DFT results

[PBEsol, with the gap widened to HSE06's] BaZrN2 (P4/nmm, #129): electronic part of the relative permittivity after widening the bandgap to that of HSE06 = 6.5, ε_static (Eg widened to the HSE06 value) = 35.6
[HSE06] HgAl4As4S (R3m, #160): lattice contribution to the thermal conductivity at 300 K, maximum over all directions (Boltzmann transport, HSE06) = 12.75 W m⁻¹ K⁻¹
[r2SCAN] InCr4S8 (F-43m, #216): magnetization M = 0.85 Bohr magnetons per atom
[r2SCAN] Li8PdO6 (R-3): D_calc = 3.43 g cm⁻³, formation energy with respect to competing phases = 4 meV/atom, cohesive energy = 4.00 eV atom⁻¹